{"formula": "gallium(III) nitride", "case": "defect pair of a Mn dopant on a Ga site and a vacant Ga site, charge +1, spin 2, about C1 symmetry, nucleus: Ga with 4 N at 1.92 to 1.95 Å, 5.57 Å from the atom with the most spin", "xc": "DD-PBE0 on HSE06 geometries", "remark": "a state with opposed spins is lower; the ground state is unsure; the isotropic part lacks core polarization", "⁶⁹Ga isotropic hyperfine coupling [MHz]": -23.6, "anisotropic part (A∥ − a_iso)/2 of the ⁶⁹Ga hyperfine interaction [MHz]": -0.21}
{"formula": "β-Ga2O3", "sg": "C2/m", "case": "Ge on Ga's site next to Mg on Ga's site, charge +1, spin 1/2, on the Ga site with 4 O at a mean 1.84 Å and the Ga site with 6 O at a mean 2.00 Å, about C1 symmetry, nucleus: Ga with 4 O at 1.82 to 1.91 Å, 3.25 Å from the atom with the most spin", "xc": "PBEsol on HSE06 geometries", "remark": "the isotropic part lacks core polarization", "⁶⁹Ga isotropic hyperfine coupling [MHz]": -34.0, "anisotropic part (A∥ − a_iso)/2 of the ⁶⁹Ga hyperfine interaction [MHz]": 0.83}
{"formula": "gallium(III) arsenide", "case": "defect pair of antisite Ga on the As sublattice and a vacant As site, charge +2, spin 1/2, about Cs symmetry, nucleus: Ga with 3 As at 2.43 to 2.47 Å and 1 Ga at 2.46 Å, 2.46 Å from the atom with the most spin, mean of 2 alike", "xc": "HSE06", "remark": "probably depends on the cell's size; the isotropic part lacks core polarization", "⁶⁹Ga isotropic hyperfine coupling [MHz]": 273, "anisotropic part (A∥ − a_iso)/2 of the ⁶⁹Ga hyperfine interaction [MHz]": 44.3}
{"formula": "gallium(III) phosphide", "case": "defect pair of an O dopant on a P site and a Te dopant on a P site, charge +1, spin 1/2, about C1 symmetry, nucleus: Ga with 4 P at 2.36 Å, 3.87 Å from the atom with the most spin, the higher in isotropic coupling's size of 2 such", "xc": "r2SCAN on HSE06 geometries", "remark": "this charge is never the stable one; the isotropic part lacks core polarization; in a test radical the isotropic part was over 25% off the all-electron value", "⁶⁹Ga isotropic hyperfine coupling [MHz]": 110, "anisotropic part (A∥ − a_iso)/2 of the ⁶⁹Ga hyperfine interaction [MHz]": 5.33}
{"formula": "indium gallium zinc oxide", "sg": "No. 10", "case": "defect pair of a Li dopant on a Zn site and a Sn dopant on a Ga site, Ga and Zn ordered in rows, charge +1, spin 1/2, about C1 symmetry, nucleus: Ga with 5 O at 1.86 to 2.10 Å, 1.98 Å from the atom with the most spin", "xc": "HSE06", "remark": "the isotropic part lacks core polarization", "⁶⁹Ga isotropic hyperfine coupling [MHz]": -64.4, "anisotropic part (A∥ − a_iso)/2 of the ⁶⁹Ga hyperfine interaction [MHz]": -1.06}
{"formula": "4H-SiC", "sg": "P63mc", "case": "B on C's site next to Ga on Si's site, 4H polytype, charge -1, spin 1/2, on the hexagonal site of Si and the quasi-cubic site of C, about Cs symmetry, nucleus: Ga with 3 C at 1.98 Å and 1 B at 2.12 Å, part of the defect, 2.12 Å from the atom with the most spin", "xc": "DD-PBE0 on HSE06 geometries", "remark": "the isotropic part lacks core polarization", "⁶⁹Ga isotropic hyperfine coupling [MHz]": 69.9, "anisotropic part (A∥ − a_iso)/2 of the ⁶⁹Ga hyperfine interaction [MHz]": 75.3}
{"formula": "magnesia", "case": "defect pair of a F dopant on an O site and a Ga dopant on a Mg site, charge +1, spin 1/2, about C4v symmetry, nucleus: Ga with 5 O at 1.94 to 2.15 Å, part of the defect and with the most spin", "xc": "PBEsol on HSE06 geometries", "remark": "this charge is never the stable one; the isotropic part lacks core polarization", "⁶⁹Ga isotropic hyperfine coupling [MHz]": 5540, "anisotropic part (A∥ − a_iso)/2 of the ⁶⁹Ga hyperfine interaction [MHz]": 34.5}